Simulation summary

| crystal | symmetry | case | theory | remark | result |
|---|---|---|---|---|---|
| interstitially incorporated Ti in amorphous Si₃N₄ | - | charge 0, mean over cells | r2SCAN+rVV10 on r2SCAN geometries | not checked against measurements; a learned potential made the glass; the guest binds to a flaw of the glass in some cells; a lower path may be missing; charge or spin leaves the guest in some cells | barrier to migrate 10 Å from its lowest site 3.90 eV |
| amorphous phase of InGaZnO₄ (270 K/ps quench) | - | O atom (neighbours Ga at 1.85 Å (which has 2 O), Ga at 1.92 Å (5 O), In at 2.16 Å (6 O); 2.54 Å from the defect) at an O vacancy with one H 2.7 Å away (charge -1; as H on metal; the missing O was bonded to 1 In, 1 Ga and 1 Zn; the metals nearest to the vacant site are In at 1.3 Å, Ga at 1.6 Å, Zn at 2.7 Å, In at 3.1 Å and Ga at 3.4 Å) | LAK on r2SCAN geometries | such values missed their lab check; a learned potential made the glass; metals trap two of the electrons, and in HSE06 such forms are almost never as stable as charge +1; the sign means little, as η is near 1 | quadrupole coupling C_Q of ¹⁷O 4.10 MHz; field-gradient asymmetry η 0.93 |
| Si | Fd-3m | Te on Si's site at the 90° Shockley partial, Burgers vector 1/6⟨112⟩, line along ⟨110⟩, glide plane (111), core structure: glide set, with the single-period reconstruction, one defect per 15.4 Å of line | r2SCAN | - | distance from Te to its nearest atom (at the core, charge 0) 2.56 Å; Löwdin charge of Te (at the core, charge 0) 0.36 e; distance of its best site from the core's centre (charge 0) 1.1 Å; excess Voronoi volume of its best site in the clean core (charge 0) 0.0 % |
| amorphous In-Ga-O with In:Ga = 1:1 | - | O atom (bonded to 4 In and 1 Ga; 2.93 Å from the defect) at an O vacancy holding one H (charge -1; as H on metal; the missing O was bonded to 4 In; nearest metals In at 2.0 Å, In at 2.1 Å, In at 2.3 Å, In at 2.4 Å and In at 3.8 Å) | r2SCAN | such values missed their lab check; a learned potential made the glass; it may ionize in a larger cell; metals trap two of the electrons, and in HSE06 such forms are almost never as stable as charge +1; the sign means little, as η is near 1 | quadrupole coupling C_Q of ¹⁷O 1.84 MHz; field-gradient asymmetry η 0.97 |
| Si diffusion along the coincidence interface of Mo(110) with Ti-terminated TiN(111) | - | matched at 14:13 surface cells, rotated by 0.8°, TiN strained by 0.2% and -2.7% | RPBE | the same calculation in r2SCAN missed its lab check; an idealized interface; may depend on the cell's width | migration barrier of the Si interstitial or interstitialcy (along [-111]) 2.04 eV; migration barrier of the Si interstitial or interstitialcy (along [1-12]) 2.04 eV |
| hydrolysis of the Si–O bond in the SiO₂ cluster model Si(OSiH₃)F₂-OSiH₃ by H2O in aqueous solution | - | 4 further explicit waters, in pure water, associative path | LC-ωPBE-D3(BJ)/SMD//B3LYP-D4 | this method missed its lab check | Gibbs energy barrier at 25 °C (largest rise from the reactants or any minimum reached first) 50.2 kJ/mol; log10 of the Eyring rate per bond in s⁻¹ (25 °C, in pure water) 4.0 |
| Si2N2O | Cmc21 | P on Si's site next to P on Si's site, charge -1, spin 1/2, about C1 symmetry, nucleus: P with 1 O at 1.62 Å and 1 N at 1.73 Å, part of the defect and with the most spin | HSE06 | this charge is never the stable one; the isotropic part lacks core polarization | isotropic ³¹P hyperfine coupling a 217 MHz; axial ³¹P hyperfine coupling b (A∥ = a + 2b) 295 MHz |
| amorphous Ga-Zn-O with Ga:Zn = 1:2 | - | O atom (bonded to 2 Ga and 1 Zn; 3.86 Å from the defect) at interstitial H (charge -1; as H on metal; nearest metals Zn at 1.7 Å, Zn at 1.8 Å, Zn at 1.9 Å, Zn at 2.6 Å and Zn at 3.3 Å) | HSE06 on r2SCAN geometries | such values missed their lab check; a learned potential made the glass; usually not the lowest form at this charge | quadrupole coupling C_Q of ¹⁷O 4.84 MHz |
| hydroxylated α-Al₂O₃(0001) termination with 15.3 μ-OH/nm² | - | Al atom (bonded to 3 H and N, and to O of the surface) of intact adsorbed AlH3(NMe3), coverage 0.73 per nm² | PBEsol ΔSCF on r2SCAN+rVV10 geometries | its lab check passed, but had no case like this | core-level Al 2p3/2 binding-energy shift (relative to the substrate's own line) 0.02 eV |
| bare WC(0001), ending in W | - | ordered monolayer of the amine C12H27N (R-NH2 → RNH2*, R = dodecyl), 3.9 molecules per nm², 2 per cell | rev-vdW-DF2 | not checked against measurements | reaction energy per molecule (from the uncoated surface and the gas, negative if favourable) -2.08 eV; reaction energy per area (from the uncoated surface and the gas, negative if favourable) -8.1 eV/nm²; work function of the uncoated surface 5.16 eV |
| Si-O bond breaking by HF in the water-solvated Si(CH₃)(OH)₂-OSiH₃ cluster model of a low-permittivity organosilicate | - | 4 further explicit waters, etchant at 1 mol/L, associative path | ωB97M-V/SMD//B3LYP-D4 | this method missed its lab check | electronic energy of the reactant complex relative to the separated reactants -45.3 kJ/mol; electronic energy of the first transition state relative to the separated reactants (Si-F forms) -1.3 kJ/mol; electronic energy of the first intermediate relative to the separated reactants (adduct) -19.6 kJ/mol; electronic energy of the second transition state relative to the separated reactants (H transfer) -16.6 kJ/mol; electronic energy of the second intermediate relative to the separated reactants (adduct) -24.2 kJ/mol; electronic energy of the third transition state relative to the separated reactants (Si-O breaks) -21.1 kJ/mol |
| amorphous Ga-Zn-O with Ga:Zn = 5:1 | - | O atom (bonded to 1 Ga and 3 Zn at 1.84 to 2.16 Å), defect-free, quenched sample 6 | r2SCAN | such values missed their lab check; a learned potential made the glass | quadrupole coupling C_Q of ¹⁷O -2.67 MHz; field-gradient asymmetry η 0.82 |
| N₂ on the unpassivated, Ti-terminated (111) surface of TiN | - | coverage 1.08 per nm², intact | vdW-DF2 | the program warned about an electronic state | shortest bond from adsorbate N to surface Ti 2.05 Å |
| a free-standing (001) film of 6 cation layers cut from antipolar orthorhombic (Pbca) Hf0.5Zr0.5O2 | - | indexed on a 10.0 × 5.2 × 5.1 Å cell, Hf and Zr in alternate planes, bare, doped with 2 La for Hf and 1 O vacancy per 53 Å² cell, dopants in the outermost cation layer | PBEsol on r2SCAN+rVV10 geometries | the same calculation in r2SCAN+rVV10 missed its lab check; the doped film is only metastable with the dopants in the middle | segregation energy from the film's middle (negative if favorable) -1.166 eV per La |
| monoclinic hafnium dioxide | - | complex formed by a copper interstitial and tin on the hafnium site, charge +2, spin 1/2, about C1 symmetry, nucleus: Hf with 7 O at 2.04 to 2.23 Å and 1 Cu at 2.56 Å, 2.56 Å from the atom with the most spin | r2SCAN on HSE06 geometries | - | net spin on the atom (in its Voronoi cell) -0.006 electrons |
| amorphous In-Ga-Zn-O (In:Ga:Zn = 3:2:1) | - | O atom (bonded to 4 In; 3.33 Å from the defect) at an O vacancy (charge 0; the missing O was bonded to 3 In; nearest metals In at 1.9 Å, In at 1.9 Å, In at 2.5 Å, In at 3.0 Å and Ga at 3.4 Å) | HSE06 on r2SCAN geometries | such values missed their lab check; a learned potential made the glass | quadrupole coupling C_Q of ¹⁷O -2.11 MHz |
| hafnium monocarbide | No. 225 | aluminum diffusion by exchange with a vacancy, on Hf's site, paired with a vacancy of Hf, rich limits set by the pure elements or spontaneous vacancies, ignoring other compounds | RPBE on r2SCAN geometries | the same calculation in r2SCAN missed its lab check; a lower path may be missing; diffusion in real samples may be far faster | activation energy of diffusion with equilibrium vacancies (Hf-rich) 10.89 eV; activation energy of diffusion with equilibrium vacancies (C-rich) 9.77 eV |
| near-interface oxygen interstitial in SiO₂/4H-SiC(112̄0) | - | 0.6 Å into the amorphous SiO2 from interface 1, bonded to 2 Si at charge +2, bonded to 2 Si at charge -2 | HSE06 | one site in one model; its rebonding leaves an atom further out short of a bond; the defect moves or rebonds away from this site; not converged with the cell's size; its depth differs with its charge; this method missed its lab check | transition level above valence band of 4H-SiC (0/-2) 2.46 eV; transition level below conduction band of 4H-SiC (0/-2) 0.67 eV; transition level above valence band of amorphous SiO2 (0/-2) 4.86 eV; transition level below conduction band of amorphous SiO2 (0/-2) 2.61 eV |
| titanium monosilicide | No. 62 | silver on the silicon site, rich limits set by the pure elements or spontaneous vacancies, ignoring other compounds | optB86b-vdW on r2SCAN geometries | not checked against measurements | solution energy (Ti-rich, Ag from bulk Ag) 0.88 eV; solution energy (Si-rich, Ag from bulk Ag) 2.42 eV |
| first transition state in the aqueous cleavage of the Si-O bond of Si(OSiH3)3-OH (a cluster model of SiO2) by OH⁻ with N(CH3)4⁺ | - | 3 further explicit waters, etchant at 1 mol/L, its parts already together, associative path; at this point: Si-O forms and H transfer | B3LYP-D4/C-PCM | - | Si-O distance (bond to the leaving group) 1.649 Å; magnitude of the imaginary frequency 187 cm-1; Si-O distance (forming bond) 2.400 Å; angle between the forming bond and the bond to the leaving group 79 degrees |
| bare GaN(10-10) | - | one impact of a neutral 15 eV Ar atom, incident along the normal, on a line that passes 1.79 Å from N at the top and 1.80 Å from Ga 0.3 Å below the top, slab at 0 K, at the moment of the greatest force on the projectile | r2SCAN+rVV10 on r2SCAN geometries | not checked against measurements; one trajectory, not a mean | potential energy (relative to the slab at rest and the projectile far away) 9.84 eV |
| a 2-atom Ni cluster on α-cristobalite SiO2(101) with 2.4 OSiMe3 and 2.4 OH per nm² | - | unreacted with the surface | rev-vdW-DF2 | the same calculation in r2SCAN+rVV10 missed its lab check; an atom lies within the surface; rests on an intact structure that is metastable against reacting with the surface | energy of the heaped or upright form less the flat-lying form 0.19 eV |
| amorphous In-Ga-Zn-O (In:Ga:Zn = 1:3:2) | - | O atom (bonded to 3 Ga at 1.83 to 1.96 Å), defect-free, quenched sample 8 | HSE06 on r2SCAN geometries | such values missed their lab check; a learned potential made the glass | quadrupole coupling C_Q of ¹⁷O -3.71 MHz |
| all-amorphous HfO₂-on-InGa₃Zn₂O₈ stack | - | Sn on Ga's site with added H (charge +2; 2.3 Å into the amorphous InGa3Zn2O8 from the interface; nearest its centre are O at 1.3 Å, O at 1.8 Å and O at 2.2 Å) in a stack | PBEsol on HSE06 geometries | atoms' shifts narrowly missed their lab check; one small model of the interface; includes a wider rearrangement of the stack; atoms move off their sites | initial-state O 1s binding-energy shift caused by the defect (one atom 2.4 Å from the defect's centre) -0.27 eV; initial-state O 1s binding-energy shift caused by the defect (one atom 3.4 Å from the defect's centre) 0.26 eV; initial-state Ga 2p binding-energy shift caused by the defect (one atom 3.4 Å from the defect's centre) -0.02 eV; initial-state In 3d binding-energy shift caused by the defect (one atom 3.6 Å from the defect's centre) 0.10 eV; initial-state O 1s binding-energy shift caused by the defect (one atom 3.6 Å from the defect's centre) 0.01 eV; initial-state O 1s binding-energy shift caused by the defect (one atom 3.7 Å from the defect's centre) 0.22 eV |
| gas-phase dissociative electron attachment e⁻ + NbCl4(NEtMe) → NbCl4⁻ + NEtMe | - | - | ωB97M-V//ωB97X-D3(BJ) | not checked against measurements | thermochemical threshold energy at 0 K -0.32 eV |
| solid Ir(C9H15O2)3 (C9H15O2 has SMILES CCCCC(C(C)=O)=C(C)[O-]) | - | molecular crystal, space group P-1, 2 formula units per primitive cell, hypothetical packing copied from the Co analogue | r2SCAN+rVV10//rev-vdW-DF2 | the same calculation in rev-vdW-DF2 missed its lab check on differences between like compounds | static sublimation energy (no vibrations) 208.8 kJ/mol; sublimation enthalpy at 298 K (estimated as the static energy minus 2RT) 203.9 kJ/mol |
| P adatom on Si-terminated Mo₅Si₃(110) | - | - | RPBE//rev-vdW-DF2 | the same calculation in rev-vdW-DF2 missed its lab check | formation energy (against PH3(g) and H2(g)) -0.95 eV |
| the gas-phase ligand exchange Hf(N(CH3)2)3Cp + BH3 → HfH(N(CH3)2)2Cp + BH2N(CH3)2 | - | - | transition-state theory with Eckart tunneling on PW6B95-D3(BJ)//ωB97X-D3(BJ) | not checked against measurements; in ωB97M-V at 300 °C it's limited by collisions, so only an upper bound; overstated, as the saddle lies below the reactants | log10 of the rate constant in cm³ molecule⁻¹ s⁻¹ (100 °C, high-pressure limit) -9.2; log10 of the rate constant in cm³ molecule⁻¹ s⁻¹ (200 °C, high-pressure limit) -9.2; log10 of the rate constant in cm³ molecule⁻¹ s⁻¹ (300 °C, high-pressure limit) -9.1; log10 of the rate constant in cm³ molecule⁻¹ s⁻¹ (400 °C, high-pressure limit) -9.1 |
| monoclinic ZrO2 | P21/c | Tc on Zr's site, charge -3, spin 1, about C1 symmetry, nucleus: O with 3 Zr at 2.06 to 2.14 Å, 3.06 Å from the atom with the most spin | HSE06 | this charge is never the stable one; the ground state is unsure | isotropic ¹⁷O hyperfine coupling a -2.58 MHz; axial ¹⁷O hyperfine coupling b (A∥ = a + 2b) -0.66 MHz; quadrupole coupling eQVzz/h of ¹⁷O 1.18 MHz; field-gradient asymmetry η 0.51; net spin on the atom (in its Voronoi cell) 0.011 electrons; net s spin on the atom (in its PAW sphere) 0.001 electrons |
| (110) surface of NiAl, initially bare, with 4.3 chlorine atoms added per square nanometer | - | recoil ejection of Al from the surface, kick along the outward normal to the Al atom, which has 6 Al-Ni, 4 Al-Al and 1 Al-Cl bonds to the surface and lies 1.92 Å below the highest atom, 0.92 nm² cell at 0 K, one trajectory after a recoil of 9.264 eV | r2SCAN molecular dynamics | - | kinetic energy of the Al along the normal (at 6.7 fs) 8.57 eV; kinetic energy of the Al along the normal (at 13.94 fs) 6.43 eV; kinetic energy of the Al along the normal (at 22.16 fs) 4.54 eV; kinetic energy of the Al along the normal (at 30.9 fs) 3.76 eV; kinetic energy of the Al along the normal (at 40.14 fs) 3.30 eV; kinetic energy of the Al along the normal (at 51.67 fs) 2.82 eV |
| ordered Hf₀.₅Zr₀.₅O₂ | No. 7 | complex formed by a missing oxygen atom and strontium on the hafnium site, polar orthorhombic phase, Hf and Zr in alternate (001) planes, charge -1, spin 1/2, on the O site with 2 Hf and 1 Zr at a mean 2.11 Å, about C1 symmetry, nucleus: Hf with 6 O at 2.03 to 2.22 Å, 3.59 Å from the atom with the most spin | PBEsol on HSE06 geometries | - | net spin on the atom (in its Voronoi cell) 0.156 electrons |
| the gas-phase ion-pair formation e⁻ + Si(tBu)Cl3 → Si(tBu)Cl2⁺ + Cl⁻ + e⁻ | - | - | CCSD(T)//ωB97X-D3(BJ) | not checked against measurements | thermochemical threshold energy at 0 K 8.31 eV |